Computed values

crystal  space group  case  functional  remark  result  expt.
AlInZnZr  Pmmm, No. 47  -  HSE  -  volume 18.4 A^3/atom  -
NaTlFe2Te4  C2  -  r²SCAN  doubtful: it relaxed to a cell whose proportions differ from the given one's by over 8%; without LO-TO splitting  highest Γ-point phonon frequency 240 cm-1  -
AsP2Ta3  P-6m2, No. 187  -  GGA-PBEsol  -  lowest q = 0 optical phonon frequency ν_opt (minus sign if imaginary) 127.3 cm-1  -
AlLi2S2Se2Y  C2, No. 5  -  r²SCAN  -  volume 23.9 A^3/atom  -
chalcopyrite CuGaSe2  I-42d  +0.8% uniaxial strain along [100]  HSE  -  theoretical E_g (direct) 1.347 eV; strain energy 0.235 meV/atom; uniaxial stress σ (positive in tension) 0.428 GPa  unstrained CuGaSe2 (chalcopyrite, I-42d): band gap 1.73 eV (low temperature)
ClCsLi2Te  I4mm, No. 107  -  GGA-PBEsol  -  heat of formation -1.38 eV per atom  -
NiAs-type AuSn  -  under biaxial strain of +1.2% in the (0001) plane  r²SCAN  -  D(E) averaged from about 0.2 eV below to about 0.2 eV above E_F 0.320 states/eV per atom; mean magnitude of the group velocity on the Fermi surface 11.99 10⁵ m/s; strain energy 3.229 meV/atom; average in-plane stress (tensile positive) 1.823 GPa  -
Pd2Te2SeS  Pm  -  r²SCAN  -  heat of formation -0.30 eV per atom  -
CaO2Se2W  I41, No. 80  -  optB88-vdW  doubtful: the cell and its end members may not have kept one structure  formation energy referenced to the I41/a phases of CaWO4 and CaWSe4 208.6 meV/atom  -
Ge2SSe3  Cm  -1.2% biaxial strain in the (001) plane  PBEsol+D3(BJ)  -  volume 24.4 A^3/atom  -
Br4ClIn3Na2  C2/m, No. 12  -  mBEEF  doubtful: it includes the strain energy of another functional's geometry  formation energy referenced to the C2/m phases of Na2In3Br5 and Na2In3Cl5 7.833 meV/atom  -
BaN4Si2Zn  I-4, No. 82  -  r²SCAN  -  volumetric mass density 5.160 g/cc; average nearest-neighbor distance 1.925 Å; a-axis length 5.088 Å; lattice constant c 7.828 Å; mean Ba-site bond distance (CN = 4) 2.553 Å  -
MgHf3N  Pm-3m  -  GGA-PBEsol  without LO-TO splitting  highest Γ-point phonon frequency 547 cm-1  -
HfSSe  Pnma  -  GGA-PBEsol  -  theoretical bandgap energy 0.64 eV  -
GeSiW  Fdd2, No. 43  -  r²SCAN  -  volumetric mass density 11.08 g/cc; average nearest-neighbor distance 2.626 Å; a-axis length 4.660 Å; lattice parameter b 9.054 Å; lattice constant c 8.084 Å; mean W-site bond distance (CN = 10) 2.671 Å  -
IrO2 (iridium(IV) oxide)  P42/mnm, No. 136  shear strain of +3.38% between the [100] and [001] directions  SCAN+rVV10  -  D(E) averaged from about 0.2 eV below to about 0.2 eV above E_F 0.472 states/eV per atom; strain energy 4.375 meV/atom; σ_shear 3.999 GPa  -